With RPBE, we obtain for substitutional Sn on Cu sites at the (101)[010] symmetric tilt grain boundary of θ-phase CuAl2 (1 solute atom per 0.92 nm²) (remark: not checked against measurements; a lower structure of the clean boundary exists) a ΔE_seg for the lowest-energy segregation site, bulk CuAl2 substitutional reference (negative = attractive) of -0.35 eV.